Calculated properties

DFT-r2SCAN predicts that CuMgV2O7 (space group P2/c) has a particle sphericity from the Wulff construction of 0.90.